Task: estimate the r2SCAN+rVV10 result for an inhibitor layer of butylphosphonic acid (bound by BuPO3H2 → PC4H10O3* + ½ H2) on bare cubic TaN(100), distorted (1.54 nm² cell, 0.6 molecules per nm²) (remark: its electronic state is in doubt; r2SCAN+rVV10's magnetism here may be an artefact).
Answer: mean d_O-Ta at the adsorbate-surface interface 2.11 angstrom, Bader charge of the largest adsorbed moiety of a molecule, averaged over the molecules -0.75 e and difference in cell dipole moment, inhibited minus uninhibited surface (positive if its positive end points outward) 0.37 e Å